Simulation summary

Crystal; Symmetry; System; Functional; Remark; Result
(311)-oriented VPt₃ surface; #221; film 7.0 angstroms in thickness; HSE06 hybrid DFT; -; "density of states within about 0.2 eV of the Fermi level 0.424 states/eV per atom; spin polarisation near the Fermi level 30.39 %; largest spin moment on one atom 1.895 μB"
(100)-oriented LaIr₂Ge₂ surface; #129; film 4.3 angstroms in thickness; r2SCAN meta-GGA; -; density of states within about 0.2 eV of the Fermi level 0.421 states/eV per atom
(101̄0)-oriented Cu₁₁Al surface; #189; film 7.6 angstroms in thickness; r²SCAN+D3(BJ); doubtful; density of states within about 0.2 eV of the Fermi level 0.383 states/eV per atom
(112̄0)-oriented La₂AgIn₃ surface; #156; film 9.8 angstroms in thickness; DFT-LDA; -; density of states within about 0.2 eV of the Fermi level 0.825 states/eV per atom
(0001)-oriented V₂Mo₂Al₃ surface; #166; film 18.4 angstroms in thickness; AM05; -; density of states within about 0.2 eV of the Fermi level 0.786 states/eV per atom
(001)-oriented HfTiSi surface; #129; film 14.5 angstroms in thickness; r²SCAN+SOC; -; density of states within about 0.2 eV of the Fermi level 0.659 states/eV per atom
(101)-oriented CaCu₄Zn₄ surface; #87; film 15.1 angstroms in thickness; r2SCAN meta-GGA; -; density of states within about 0.2 eV of the Fermi level 0.384 states/eV per atom
(101)-oriented Mg₄ZnIn₅ surface; #123; film 9.4 angstroms in thickness; HSE06 hybrid DFT; -; density of states within about 0.2 eV of the Fermi level 0.315 states/eV per atom